α-Al2O3 in R-3c, C on Al's site, net spin 1 μB at charge +2 and 0 μB at charge +1 by DD-r2SCAN -> mass-weighted atomic displacement between the relaxed +2 and +1 charge states 1.66 amu^½ Å, peak atomic displacement for the +2/+1 charge-state pair 0.18 Å
aluminium nitride, N-site P, overall spin moment 0 μB when the defect charge is +4, 1 μB when it is +3 by r2SCAN meta-GGA (remark: it has rearranged away from the named sites; the same atoms are lower as another defect; an unsure charge correction; one charge would lose its carrier to a band) -> mass-weighted atomic displacement between the relaxed +4 and +3 charge states 5.03 amu^½ Å, peak atomic displacement for the +4/+3 charge-state pair 0.72 Å
elemental silicon, vanadium at an interstitial site complexed with a substitutional Au dopant, overall spin moment 2 μB when the defect charge is 0, 3 μB when it is -1 by HSE06 hybrid DFT -> mass-weighted atomic displacement between the relaxed 0 and -1 charge states 1.50 amu^½ Å, peak atomic displacement for the 0/-1 charge-state pair 0.11 Å